Simulation summary

amorphous SiO2 with 4.1 OH per nm², surface O atom (bonded to Si, and to Si of the adsorbate; 0.4 Å below the adsorbate-free surface's top heavy atom) beside the adsorbed product of the step O-H* + SiMe3Cl → O-SiMe2Cl* + CH4, coverage 0.69 per nm² / r²SCAN on r²SCAN+rVV10 geometries (remark: one small patch, and a learned potential made the glass; the surface is metastable, as it has a lower form; the product may have lower forms) / Bader charge of O (ground state): -1.63 e / Bader charge of O (with the core hole, counting its charge): -0.91 e